{"compound": "Sr₂FeAs₂O₆", "space_group": "C2/m, #12", "system": "neutral vacancy on the O sublattice (VO) (3-fold site), 33-atom cell", "method": "HSE06", "calculated electronic gap between occupied and empty levels [eV]": 2.415, "net μ_spin per cell [Bohr magnetons]": 12, "highest spin magnetic moment among all atomic sites [Bohr magnetons]": 3.533}
{"compound": "Ga5AlPSb5", "space_group": "P1", "system": "Se substituting for Sb (site 5 of 5), 1 in 10", "method": "rev-vdW-DF2", "calculated electronic gap between occupied and empty levels [eV]": 0.000}
{"compound": "Sc₅CuS₈", "space_group": "F4̄3m, #216", "system": "neutral vacancy on the S sublattice (VS) (next to 4 Sc), 28-atom cell", "method": "r2SCAN0", "calculated electronic gap between occupied and empty levels [eV]": 1.625, "net μ_spin per cell [Bohr magnetons]": 0.000, "highest spin magnetic moment among all atomic sites [Bohr magnetons]": 0.000}
{"compound": "ordered Sn₀.₃₁₂₅Ge₀.₃₁₂₅Si₀.₃₇₅", "space_group": "P1, #1", "system": "Pb replacing Sn (PbSn) (site 1 of 5), 1 in 10", "method": "HSE06", "calculated electronic gap between occupied and empty levels [eV]": 0.150}
{"compound": "In₄Ga₂AlP₇", "space_group": "R3m, #160", "system": "Cd replacing In (CdIn) (site 3 of 4), 1 in 12", "method": "r²SCAN", "calculated electronic gap between occupied and empty levels [eV]": 0.000}
{"compound": "RbNaPb₂As₂", "space_group": "P3m1, #156", "system": "Bi replacing Pb (BiPb) (site 2 of 2), 1 in 8", "method": "HSE06", "calculated electronic gap between occupied and empty levels [eV]": 0.000}
{"compound": "In₈PAs₃Sb₄", "space_group": "Pm, #6", "system": "neutral vacancy on the As sublattice (VAs) (site 3 of 3), 32-atom cell", "method": "MS0", "calculated electronic gap between occupied and empty levels [eV]": 0.000}
{"compound": "HfSn2S3Se3", "system": "Pb substituting for Sn (next to 4 S and 2 Se) in a sheet, 10% Pb", "method": "PBEsol", "calculated electronic gap between occupied and empty levels [eV]": 0.195}
{"compound": "InGa₆P₃Sb₄", "space_group": "Cm, #8", "method": "optB88-vdW", "calculated electronic gap between occupied and empty levels [eV]": 0.000}
{"compound": "Y₃ScO₆", "space_group": "R3̄, #148", "system": "Ag replacing Y (AgY), 1 in 12", "method": "CAM-B3LYP", "calculated electronic gap between occupied and empty levels [eV]": 5.146}
{"compound": "Ga4PAsSb2", "space_group": "Pmm2", "method": "LDA", "calculated electronic gap between occupied and empty levels [eV]": 0.000}
{"compound": "ordered NbAs₀.₃₇₅P₀.₆₂₅", "space_group": "Amm2, #38", "system": "Si replacing P (SiP) (site 4 of 4), 1 in 10", "method": "r2SCAN+D3(BJ)-ATM", "calculated electronic gap between occupied and empty levels [eV]": 0.000}
{"compound": "AgAlSnSe₄", "space_group": "Imma, #74", "system": "neutral Al on the Ag site (AlAg), 28-atom cell", "method": "TPSS", "calculated electronic gap between occupied and empty levels [eV]": 0.000}
{"compound": "bismuth oxytelluride (Bi₂O₂Te)", "space_group": "I4/mmm, #139", "system": "Se replacing O (SeO), 1 in 10", "method": "rev-vdW-DF2", "calculated electronic gap between occupied and empty levels [eV]": 0.067}
{"compound": "Na2SO3", "space_group": "P-3", "system": "F substituting for O, 1 in 18", "method": "PBEsol", "calculated electronic gap between occupied and empty levels [eV]": 0.877}
{"compound": "Na₂BiInSe₄", "space_group": "P2/m, #10", "system": "neutral Bi on the Na site (BiNa) (site 1 of 2), 32-atom cell", "method": "HSE06", "remark": "doubtful", "calculated electronic gap between occupied and empty levels [eV]": 0.139}
{"compound": "vacancy-ordered double perovskite rubidium hexaiodopalladate(IV)", "method": "r²SCAN", "calculated electronic gap between occupied and empty levels [eV]": 0.055}
{"compound": "hexagonal indium zinc sulfide", "space_group": "P3̄m1, #164", "system": "Hg replacing In (HgIn) (6-fold site), 1 in 12", "method": "optB86b-vdW", "remark": "doubtful: the moment doesn't fit the electron count, so bands are partly filled on this k-mesh", "calculated electronic gap between occupied and empty levels [eV]": 0.000}
{"compound": "Cu2ZnSnS4", "space_group": "I-42m", "system": "Zr substituting for Cu, 1 in 10", "method": "AM05", "calculated electronic gap between occupied and empty levels [eV]": 0.000}
{"compound": "Ga₃AlP₂Sb₂", "space_group": "Pm, #6", "system": "neutral vacancy on the Sb sublattice (VSb) (next to 1 Al and 3 Ga), 32-atom cell", "method": "PBEsol", "calculated electronic gap between occupied and empty levels [eV]": 0.000}
{"compound": "Ga7P4AsSb2", "space_group": "Cm", "system": "neutral Ga vacancy (site 3 of 7), 28-atom cell", "method": "PBEsol", "remark": "doubtful: it relaxed to a cell whose proportions differ from the given one's by over 8%", "calculated electronic gap between occupied and empty levels [eV]": 0.000}
{"compound": "cadmium diarsenide (CdAs₂)", "space_group": "I4₁22, #98", "system": "W replacing Cd (WCd), 1 in 8", "method": "PBEsol", "remark": "doubtful: the moment doesn't fit the electron count, so bands are partly filled on this k-mesh", "calculated electronic gap between occupied and empty levels [eV]": 0.000}
{"compound": "Cu3VS3Se", "space_group": "R3m", "system": "Br substituting for S, 1 in 12", "method": "PBEsol", "calculated electronic gap between occupied and empty levels [eV]": 0.000}
{"compound": "InAl₃B₂As₆", "space_group": "P1, #1", "system": "Si replacing B (SiB) (site 1 of 2), 1 in 4", "method": "PBEsol", "calculated electronic gap between occupied and empty levels [eV]": 0.000}
{"compound": "InGa₄AlSb₆", "space_group": "Pm, #6", "method": "optPBE-vdW", "calculated electronic gap between occupied and empty levels [eV]": 0.022}
{"compound": "Al₃NPAs", "space_group": "P1, #1", "method": "optB88-vdW", "calculated electronic gap between occupied and empty levels [eV]": 0.000}
{"compound": "Ba₂RuInO₆", "space_group": "Fm3̄m, #225", "system": "Cl replacing O (ClO), 1 in 18", "method": "HSE06", "remark": "not the ground state", "calculated electronic gap between occupied and empty levels [eV]": 1.425, "net μ_spin per cell [Bohr magnetons]": 8, "highest spin magnetic moment among all atomic sites [Bohr magnetons]": 1.820}
{"compound": "Hf₄SSe₃Te₄", "space_group": "Pm, #6", "method": "SG4", "calculated electronic gap between occupied and empty levels [eV]": 0.000}
{"compound": "BiSb₃Te₃", "space_group": "C2/m, #12", "method": "HSE06+D3(BJ)", "calculated electronic gap between occupied and empty levels [eV]": 0.193}
{"compound": "CdSnO2", "space_group": "Pmm2", "system": "neutral Cd-on-Sn antisite (site 1 of 2), 24-atom cell", "method": "revPBE0", "remark": "doubtful: a label or description may not fit the structure that was computed", "calculated electronic gap between occupied and empty levels [eV]": 1.472}
{"compound": "Mg₄Si₄SeO₁₁", "space_group": "P1, #1", "system": "middle pair", "method": "DD-RSH-CAM", "calculated electronic gap between occupied and empty levels [eV]": 5.268}
{"compound": "In3Ga4Sb7", "space_group": "P1", "method": "BEEF-vdW", "calculated electronic gap between occupied and empty levels [eV]": 0.047}